Simulation summary

According to HSE06 (relaxed in HSE06), interstitial O in amorphous In-Ga-Zn oxide (In:Ga:Zn = 2:1:1) (at a site where it rests at charge 0 as a peroxide ion, with O bonded to In at 2.25 Å, In at 2.34 Å, and O bonded to In at 2.23 Å, In at 2.29 Å, In at 2.30 Å) (remark: a learned potential made the glass; not checked against measurements, and a related check on crystals missed; one site in one model) has a (0/2−) defect level above the top of the valence band of 1.45 eV.

According to r²SCAN, antisite N on the B sublattice in B1 N1 (F-43m) (ground-state structure at each charge state q) (remark: not checked against measurements) has a (2+/+) defect level above the top of the valence band of 0.85 eV, a rate of change with pressure of ET − EV for the (+2/+1) level of 8 meV/GPa and a linear pressure coefficient of E_CBM − ε(+2/+1) of -5 meV/GPa.

At the r²SCAN level, N on O's site in amorphous In-Zn oxide (In:Zn = 5:1) (at an O site originally bonded to In at 2.09 Å, In at 2.10 Å, In at 2.16 Å) (remark: a learned potential made the glass; not checked against measurements, and a related check on crystals missed; one site in one model; may include the glass's own relaxation) shows a (+/−) defect level above the top of the valence band of 0.82 eV.

At the rev-vdW-DF2 level, an extra S atom at an in-layer interstitial site of free-standing ML 2H-WS2 at 4% tensile biaxial strain (remark: the same atoms are lower as another defect; such values missed their lab check) shows a (+/0) defect level above the top of the valence band of -0.23 eV, a (+/0) defect level below the bottom of the conduction band of 1.23 eV and a CTL (+1/0) w.r.t. vacuum of -5.96 eV.

At the HSE level, Zn on Al's site in AlSb (F-43m) (remark: spin-orbit coupling matters here, and is left out; may be too deep; not checked against measurements) shows a (0/−) defect level above the top of the valence band of 0.19 eV and a (0/−) defect level below the bottom of the conduction band of 1.56 eV. In the lab, AlSb (F-43m) shows a defect level above the valence band of 33 meV (for Zn, acceptor, ionisation energy).

According to HSE, substitutional Cr on the Ga site in GaSb-I (remark: an unsure finite-size correction; spin-orbit coupling matters here, and is left out; less sure for a partly filled d or f shell; this method missed its lab check) has a (0/−) defect level above the top of the valence band of 0.28 eV and a (0/−) defect level below the bottom of the conduction band of 0.60 eV.

According to HISS, substitutional Re on the Si site in β-Si3N4 (net spin moment: 1 μB for charge -4, 2 μB for charge -5, metastable defect configuration for charge -5) (remark: one charge is never the lowest (negative U); an unsure charge correction; this method missed its lab check) has a (4−/5−) defect level above the top of the valence band of 6.34 eV and a (4−/5−) defect level below the bottom of the conduction band of 0.29 eV.

According to DD-RSH-CAM + a hydrogenic model with r2SCAN's band mass, substitutional C on the As site in cubic BAs (F-43m) (remark: this method missed its lab check) has a (0/−) defect level above the top of the valence band of 0.07 eV and a (0/−) defect level below the bottom of the conduction band of 1.72 eV.

At the HSE level, substitutional F on the O site paired with substitutional N on the O site in beta-Ga2O3 (C2/m) (ground-state structure at each charge state q) (remark: the pair may not be bound; not checked against measurements) shows a (2+/+) defect level above the top of the valence band of 1.22 eV, a rate of change with pressure of ET − EV for the (+2/+1) level of -11 meV/GPa and a linear pressure coefficient of E_CBM − ε(+2/+1) of 57 meV/GPa.

According to HSE, substitutional defect Bi_S in an unsupported 1T-SnS2 sheet one monolayer thick (remark: the defect holds the carrier little better than the perfect sheet does; the same atoms are lower as another defect; a charge is only barely stable; such values missed their lab check) has a (2+/+) defect level above the top of the valence band of 0.20 eV, a (2+/+) defect level below the bottom of the conduction band of 2.33 eV and a CTL (+2/+1) w.r.t. vacuum of -7.24 eV.

According to HSE, interstitial Si in alpha-quartz SiO2 (P3221) (net spin 1 μB at charge +3 and 0 μB at charge +2) (remark: one charge is never the lowest (negative U); an unsure charge correction) has a (3+/2+) defect level above the top of the valence band of 1.54 eV and a (3+/2+) defect level below the bottom of the conduction band of 6.29 eV.

At the r2SCAN+rVV10 level, an adatom of Au on free-standing monolayer 2H-MoSe2 (remark: such values missed their lab check) shows a (+/0) defect level above the top of the valence band of 0.16 eV, a (+/0) defect level below the bottom of the conduction band of 1.41 eV, a CTL (+1/0) w.r.t. vacuum of -5.42 eV, a (0/−) defect level above the top of the valence band of 1.38 eV, a (0/−) defect level below the bottom of the conduction band of 0.19 eV and a CTL (0/-1) w.r.t. vacuum of -4.20 eV.

At the HSE06 + a hydrogenic model with r2SCAN's band mass level, substitutional Be on the In site in zincblende InP (remark: not checked against measurements) shows a (0/−) defect level above the top of the valence band of 0.04 eV and a (0/−) defect level below the bottom of the conduction band of 1.37 eV. Experiment gives InP (F-43m) a defect level above the valence band of 41 meV, or 0.041 eV (for Be, acceptor, cation site, photoluminescence) and a defect level above the valence band of 41 meV (for Be, shallow acceptor).

At the DD-RSH-CAM + a hydrogenic model with r2SCAN's band mass level, substitutional Sc on the Ge site in α-GeTe (remark: spin-orbit coupling matters here, and is left out; less sure for a partly filled d or f shell; this method missed its lab check) shows a (+/0) defect level above the top of the valence band of 0.55 eV and a (+/0) defect level below the bottom of the conduction band of 0.00 eV.

At the r2SCAN+rVV10 level, adsorbed Se atom (Se_ad) on free-standing monolayer 1T-ZrSe2 (remark: such values missed their lab check) shows a (2+/0) defect level above the top of the valence band of -0.35 eV, a (2+/0) defect level below the bottom of the conduction band of 1.19 eV, a CTL (+2/0) w.r.t. vacuum of -6.34 eV, a (0/2−) defect level above the top of the valence band of 1.01 eV, a (0/2−) defect level below the bottom of the conduction band of -0.17 eV and a CTL (0/-2) w.r.t. vacuum of -4.98 eV.

At the r²SCAN level, Rh on Si's site in zinc-blende SiGe (F-43m) (an ordered alloy, net spin 0 μB at charge +1 and 1 μB at charge 0) (remark: the same atoms are lower as another defect; this method missed its lab check) shows a (+/0) defect level above the top of the valence band of 0.36 eV and a (+/0) defect level below the bottom of the conduction band of 0.41 eV.

At the r2SCAN with HSE06 band edges level, substitutional Pt on the Ti site in rutile TiO2 (remark: spin-orbit coupling matters here, and is left out; less sure for a partly filled d or f shell; a charge may not be stable; the host's gap is unsure) shows a (−/2−) defect level above the top of the valence band of 2.88 eV and a (−/2−) defect level below the bottom of the conduction band of 0.50 eV.

At the r2SCAN+rVV10 level, Sb on Mo's site in free-standing monolayer 2H-MoTe2 (remark: such values missed their lab check) shows a (0/−) defect level above the top of the valence band of 0.71 eV, a (0/−) defect level below the bottom of the conduction band of 0.46 eV, a CTL (0/-1) w.r.t. vacuum of -4.36 eV, a (−/2−) defect level above the top of the valence band of 1.53 eV, a (−/2−) defect level below the bottom of the conduction band of -0.36 eV and a CTL (-1/-2) w.r.t. vacuum of -3.55 eV.

At the G₀W₀@r2SCAN + r2SCAN relaxation energies level, the Ni interstitial in ordered Sc0.125Al0.875N (Cm) (atomically ordered alloy) (remark: a lower state may be missing; less sure for a partly filled d or f shell; a charge may not be stable; the host's gap may be too narrow; not converged with the cell's size; not checked against measurements) shows a (0/−) defect level above the top of the valence band of 5.48 eV and a (−/2−) defect level above the top of the valence band of 5.39 eV.

According to r²SCAN, Pb on Mg's site in MgO (Fm-3m) (in its lowest form at each charge) (remark: not checked against measurements) has a (+/0) defect level above the top of the valence band of 2.36 eV, a rate of change with pressure of ET − EV for the (+1/0) level of 27 meV/GPa and a linear pressure coefficient of E_CBM − ε(+1/0) of 34 meV/GPa.

According to DD-RSH-CAM, substitutional Sn on the Sr site in tausonite (SrTiO3) has a (2+/0) defect level above the top of the valence band of 2.45 eV and a (2+/0) defect level below the bottom of the conduction band of 1.82 eV.

At the DD-r2SCAN level, Y on Ge's site in diamond-cubic Ge (Fd-3m) (net spin 0 μB at charge +1 and 1 μB at charge 0) (remark: it has rearranged away from the named sites; one charge is never the lowest (negative U)) shows a (+/0) defect level above the top of the valence band of 0.02 eV and a (+/0) defect level below the bottom of the conduction band of 0.69 eV.

According to DD-r2SCAN, interstitial F paired with the H interstitial in fluorite CaF2 (ground-state structure at each charge state q) (remark: not checked against measurements) has a (+/0) defect level above the top of the valence band of 2.70 eV, a rate of change with pressure of ET − EV for the (+1/0) level of -25 meV/GPa and a linear pressure coefficient of E_CBM − ε(+1/0) of 96 meV/GPa.

According to rev-vdW-DF2, adsorbed Ti atom (Ti_ad) on free-standing monolayer 1T-PtSe2 (remark: such values missed their lab check) has a (2+/+) defect level above the top of the valence band of -0.51 eV, a (2+/+) defect level below the bottom of the conduction band of 1.82 eV and a CTL (+2/+1) w.r.t. vacuum of -6.38 eV.

At the HSE level, Ni on C's site in C (Fd-3m) (in its lowest form at each charge) (remark: the spin is unsure) shows a (+/0) defect level above the top of the valence band of 1.39 eV, a rate of change with pressure of ET − EV for the (+1/0) level of 3 meV/GPa and a linear pressure coefficient of E_CBM − ε(+1/0) of 2 meV/GPa.

According to r2SCAN with HSE06 band edges, substitutional C on the O site in tetragonal ZrO2 (remark: an unsure finite-size correction; the host's gap may be too narrow) has a (6+/2−) defect level above the top of the valence band of 3.31 eV and a (6+/2−) defect level below the bottom of the conduction band of 2.40 eV.

At the DD-RSH-CAM level, substitutional Mg on the Hf site in ordered Hf0.5Zr0.5O2 (P21) (atomically ordered alloy) shows a (0/2−) defect level above the top of the valence band of 2.13 eV and a (0/2−) defect level below the bottom of the conduction band of 4.61 eV.

At the DD-r2SCAN level, substitutional Te paired with the vacancy in diamond cubic Si (Fd-3m) (spin magnetic moments of 1 and 2 μB in charge states +1 and 0, respectively) (remark: the spin is unsure) shows a (+/0) defect level above the top of the valence band of 0.46 eV and a (+/0) defect level below the bottom of the conduction band of 0.69 eV.

According to DD-RSH-CAM, substitutional Sc on the Al site in wurtzite AlN (P63mc) (remark: less sure for a partly filled d or f shell; a charge may not be stable) has a (0/−) defect level above the top of the valence band of 6.37 eV and a (0/−) defect level below the bottom of the conduction band of 0.02 eV.

According to r²SCAN, the Ti interstitial in monoclinic HfO2 (P21/c) (spin magnetic moments of 0 and 1 μB in charge states 0 and -1, respectively) (remark: the spin is unsure; this method missed its lab check) has a (0/−) defect level above the top of the valence band of 4.29 eV and a (0/−) defect level below the bottom of the conduction band of 0.30 eV.

At the HSE level, nitrogen substituting for oxygen in amorphous indium gallium zinc oxide (In:Ga:Zn = 10:1:1) (first shell of the O site before the defect is introduced: Ga at 1.83 Å, Zn at 1.94 Å, In at 2.13 Å) (remark: a learned potential made the glass; not checked against measurements, and a related check on crystals missed; one site in one model; may include the glass's own relaxation) shows a (+/−) defect level above the top of the valence band of 1.96 eV.

According to HSE, substitutional Sb on the Mg site in rutile MgF2 (remark: the host's gap may be too narrow) has a (+/0) defect level above the top of the valence band of 6.74 eV, a (+/0) defect level below the bottom of the conduction band of 2.73 eV, a (0/−) defect level above the top of the valence band of 7.85 eV, a (0/−) defect level below the bottom of the conduction band of 1.62 eV, a (−/2−) defect level above the top of the valence band of 8.57 eV and a (−/2−) defect level below the bottom of the conduction band of 0.89 eV.